(110) rutile VO2 surface (No. 136), 9.6 Å slab / HSE06 / computed band gap: 0.00 eV [measured: bulk VO2 (monoclinic): band gap 0.7 eV (semiconducting phase below 67 C)]
(100) CdGaNO surface (No. 29), 11.6 Å slab / LDA / computed band gap: 0.72 eV